Calculated properties

With r²SCAN+U, we obtain for NiPd2O3 (Pm) a volume of 11.5 Å^3/atom.
With r²SCAN+rVV10, we obtain for tetragonal YBiSnO6 (I4mm) a volume of 11.9 Å^3/atom.